Q: What does r2SCAN+rVV10 give for Cs2VTe3 in Cmcm, orthorhombic?
A: The largest magnetic moment from the spin density integrated over an atomic sphere is 1.37 μ_B.

Task: estimate the r2SCAN result for Ta4VFe3 in Pmmm, orthorhombic.
Answer: largest magnetic moment from the spin density integrated over an atomic sphere 1.63 μ_B

Q: What does r2SCAN give for ZrTi2Nb in P4/mmm?
A: The largest magnetic moment from the spin density integrated over an atomic sphere is 1.11 μ_B.

Task: estimate the r2SCAN result for LaMnGa3 in Pm-3m.
Answer: largest magnetic moment from the spin density integrated over an atomic sphere 2.35 μ_B